{"compound": "Sn2GeSiO8", "space_group": "C2", "system": "+3% uniaxial strain along [100]", "method": "HSE06@PBE", "calculated E_g (direct) [eV]": 4.479}
{"compound": "WMoS₂Se₂", "system": "freestanding sheet, +0.75% biaxial strain in its plane", "method": "LDA", "calculated E_g (direct) [eV]": 1.422}
{"compound": "ScZnInO4", "space_group": "R3m", "method": "PBE0", "calculated E_g (direct) [eV]": 4.228}
{"compound": "rock-salt cesium bromide", "space_group": "Fm3̄m, cubic", "experimental value": "CsBr (Pm-3m): band gap = 7.18 eV", "method": "LAK", "calculated E_g (direct) [eV]": 4.696}
{"compound": "InGaAsCl", "space_group": "R3m, rhombohedral", "method": "PBE0@PBE", "calculated E_g (direct) [eV]": 2.494}
{"compound": "HgAl₂Te₄", "space_group": "I4̄, tetragonal", "method": "HSE06", "calculated E_g (direct) [eV]": 2.093}
{"compound": "InGaAs2", "space_group": "P3m1", "system": "+0.75% biaxial strain in the (11-20) plane", "experimental value": "unstrained Ga0.5In0.5As (alloy, F-43m): band gap = 0.81 eV", "method": "HSE06", "calculated E_g (direct) [eV]": 0.299}
{"compound": "MgHgIn4S8", "space_group": "F-43m", "system": "+4.5% biaxial strain in the (110) plane, other dimensions held", "method": "GLLB-SC", "calculated E_g (direct) [eV]": 1.377}